Simulation summary

Compound & Functional & Remark & ΔE$_{f}$ (vs. CH$_{4}$(g), NH$_{3}$(g), H$_{2}$(g)) [eV] \\
\hline
CH$_{2}$CNHCH* on Ru(0001) & RPBE//rev-vdW-DF2 & the same calculation in rev-vdW-DF2 missed its lab check & 4.39 \\